First-principles data

## baddeleyite-type titania
r2SCAN with the gap of HSE06, with independent particles results
film's extinction coefficient k at 532 nm: 0.00
film's refractive index n at 532 nm: 2.58

## Al2CS (I-42d)
r2SCAN with the gap of HSE06, with independent particles results
film's extinction coefficient k at 532 nm: 0.00
film's refractive index n at 532 nm: 2.54